{"formula": "orthorhombic PtOF2", "sg": "Pca2_1", "case": "freestanding sheet, 1 layer", "xc": "GAM", "remark": "doubtful: it includes the strain energy of another functional's geometry", "formation enthalpy [eV/atom]": -0.79}
{"formula": "tetragonal TiIrCoAl", "sg": "P4mm", "xc": "PBEsol", "formation enthalpy [eV/atom]": -0.73}
{"formula": "HfZr2TiS6O2", "sg": "C2", "xc": "PBEsol", "formation enthalpy [eV/atom]": -1.71}
{"formula": "trigonal Nb4RuRhAl6", "sg": "P-3m1", "xc": "RPA@r2SCAN", "formation enthalpy [eV/atom]": -0.55}
{"formula": "Ba2SrTi2O7", "sg": "Cmmm", "xc": "PBEsol", "formation enthalpy [eV/atom]": -3.13}
{"formula": "Cs2ReFBr5", "sg": "I4mm", "xc": "optPBE-vdW", "remark": "not the ground state; doubtful: it includes the strain energy of another functional's geometry", "formation enthalpy [eV/atom]": -1.54}
{"formula": "orthorhombic Cr2Te2BrI", "sg": "Pmm2", "xc": "rVV10", "formation enthalpy [eV/atom]": -0.46}
{"formula": "rhombohedral LiLuTe2", "sg": "R-3m", "xc": "vdW-DF2", "remark": "doubtful: it includes the strain energy of another functional's geometry", "formation enthalpy [eV/atom]": -1.25}
{"formula": "tetragonal Sc5Ru4Au", "sg": "P4/mmm", "xc": "r2SCAN-L", "remark": "doubtful: it includes the strain energy of another functional's geometry", "formation enthalpy [eV/atom]": -0.65}
{"formula": "monoclinic Y8C4Bi", "sg": "C2/m", "xc": "optB88-vdW", "remark": "doubtful: it includes the strain energy of another functional's geometry", "formation enthalpy [eV/atom]": -0.52}
{"formula": "rhombohedral Co3PtAl4", "sg": "R3", "xc": "PBEsol", "formation enthalpy [eV/atom]": -0.58}
{"formula": "monoclinic KSnFI2", "sg": "P2_1/m", "xc": "SevenNet-0+D3(BJ) (machine-learned potential)", "remark": "doubtful: it relaxed to a cell whose proportions differ from the given one's by over 8%", "formation enthalpy [eV/atom]": -1.68}
{"formula": "tetragonal zirconium monotelluride (ZrTe)", "sg": "P4/nmm", "case": "freestanding sheet, 1 layer", "xc": "r2SCAN+rVV10", "formation enthalpy [eV/atom]": -0.91}
{"formula": "Ru2Rh2NiAl5", "sg": "P4mm", "xc": "PBEsol", "formation enthalpy [eV/atom]": -0.85}
{"formula": "tetragonal InAlBi2", "sg": "I-42d", "xc": "r2SCAN", "formation enthalpy [eV/atom]": -0.04}
{"formula": "RuFeP2", "sg": "Pmc21", "xc": "PBEsol", "formation enthalpy [eV/atom]": -0.70}
{"formula": "tetragonal TiNiGe2", "sg": "P4/nmm", "xc": "r2SCAN-L", "remark": "doubtful: it includes the strain energy of another functional's geometry", "formation enthalpy [eV/atom]": -0.38}
{"formula": "tetragonal HfIrGa5", "sg": "P4/mmm", "xc": "LAK", "formation enthalpy [eV/atom]": -0.44}
{"formula": "orthorhombic Ta5Ru6Pt", "sg": "Immm", "xc": "BEEF-vdW", "remark": "doubtful: it includes the strain energy of another functional's geometry", "formation enthalpy [eV/atom]": -0.37}
{"formula": "tetragonal MgRhZn", "sg": "I4/mmm", "xc": "PET-OMat-S (machine-learned potential)", "formation enthalpy [eV/atom]": -0.33}
{"formula": "tetragonal ScZr5Zn4", "sg": "P4/mmm", "xc": "r2SCAN", "formation enthalpy [eV/atom]": -0.23}
{"formula": "tetragonal Y6Sn3N2", "sg": "I4/mmm", "xc": "PBEsol", "formation enthalpy [eV/atom]": -1.16}
{"formula": "cubic Zr3TiNi4Ge4", "sg": "P-43m", "xc": "HSE06", "formation enthalpy [eV/atom]": -0.86}
{"formula": "tetragonal Fe3GaAl2", "sg": "P4/mmm", "xc": "PET-OMat-S (machine-learned potential)", "formation enthalpy [eV/atom]": -0.23}